Simulation summary

## zinc-blende InP (F-43m, cubic), interstitial In, charge +2, spin 1/2, about Td symmetry, nucleus: In with 4 P at 2.54 to 2.64 Å, 5.26 Å from the atom with the most spin, mean of 4 alike
HSE06 hybrid DFT results
remark: the isotropic part lacks core polarization
isotropic ¹¹⁵In hyperfine coupling a: 374 MHz
axial ¹¹⁵In hyperfine coupling b (A∥ = a + 2b): 28.6 MHz

## bixbyite In2O3 (Ia-3, cubic), vacancy on the In sublattice, charge 0, spin 1/2, on the In site with 6 O at a mean 2.19 Å, about C2 symmetry, nucleus: In with 6 O at 2.13 to 2.47 Å, 2.47 Å from the atom with the most spin, mean of 2 alike
DD-PBE0 on HSE06 geometries results
remark: the isotropic part lacks core polarization
isotropic ¹¹⁵In hyperfine coupling a: -30.9 MHz
axial ¹¹⁵In hyperfine coupling b (A∥ = a + 2b): 0.63 MHz

## InGaZnO4 (P2/m), Si on Ga's site next to a vacancy of In, Ga and Zn ordered in rows, charge -1, spin 1/2, on the In site with 6 O at a mean 2.19 Å, about C1 symmetry, nucleus: In with 6 O at 2.13 to 2.23 Å, 5.1 Å from the atom with the most spin
DD-PBE0 on HSE06 geometries results
remark: the isotropic part lacks core polarization
isotropic ¹¹⁵In hyperfine coupling a: -6.11 MHz
axial ¹¹⁵In hyperfine coupling b (A∥ = a + 2b): 0.21 MHz